rhombohedral Ca₂PtGaO₆ in R3̄, #148, under 16 GPa pressure
functional: PBEsol
lowest optical phonon at the zone centre (negative if imaginary): 80.63 cm⁻¹

trigonal SrFeIrSe₆ in P312, #149
functional: PBEsol
lowest optical phonon at the zone centre (negative if imaginary): -45.54 cm⁻¹

monoclinic Ca₆S₅Se in C2/m, #12, under 2 GPa pressure
functional: PBEsol
lowest optical phonon at the zone centre (negative if imaginary): 129.5 cm⁻¹
mean electronic relative permittivity: 5.409
long-wavelength refractive index (mean over directions): 2.326

cubic HfPdGe in F4̄3m, #216
functional: rSCAN
lowest optical phonon at the zone centre (negative if imaginary): 170.1 cm⁻¹

L12 MnPt3 in Pm-3m
functional: PET-OMat-S (machine-learned potential)
lowest optical phonon at the zone centre (negative if imaginary): 112.5 cm⁻¹

GaTaO4 in F-43m
functional: r2SCAN
lowest optical phonon at the zone centre (negative if imaginary): 18.91 cm⁻¹
mean electronic relative permittivity: 2.248
long-wavelength refractive index (mean over directions): 1.499
birefringence (extraordinary less ordinary index): 0.000

Ti2Al in P63/mmc
functional: PET-OMat-S (machine-learned potential)
lowest optical phonon at the zone centre (negative if imaginary): 95.36 cm⁻¹

Cu3Au-type VIr₃, +1.5% strain applied along the [001] axis
functional: r2SCAN
lowest optical phonon at the zone centre (negative if imaginary): 110.1 cm⁻¹